amorphous InGaZnO4 cooled from the melt at 270 K/ps, In atom (neighbours O at 2.02, 2.10, 2.13, 2.14 and 2.40 Å; nearest metal Zn at 2.90 Å; 2.48 Å from the defect) at an O vacancy (charge +1; the missing O was bonded to 2 In and 1 Zn; nearest metals Zn at 1.9 Å, In at 2.2 Å, In at 2.5 Å, Zn at 2.8 Å and Zn at 3.1 Å) by r²SCAN (remark: a learned potential made the glass; this form is never the stable one in HSE06) -> s-like net spin within the atom's PAW radius 0.002 electrons, p spin population ρ_p inside the atom's PAW sphere 0.000 electrons, local d spin magnetization in the PAW sphere 0.000 electrons